DFT results

According to vdW-DF-cx, Mn2Fe3Zn4 (P-3m1) (under 12 GPa) has a net magnetic moment μ of 1.30 μB per atom.
According to PBEsol, FeSbO4 (I41/a) (at 6 GPa) has a net magnetic moment μ of 0.82 μB per atom.
According to N12, Fe7Pd (I4/mmm) (on the lattice of Fe7Ni) has a net magnetic moment μ of 2.09 μB per atom.
At the SCAN level, L12 FePt3 (remark: not the ground state) shows a net magnetic moment μ of 1.16 μB per atom. In experiments on FePt3 (disordered, Fm-3m), the saturation moment per atom is 1 μB (disordered by plastic deformation, 24.9 at.% Fe).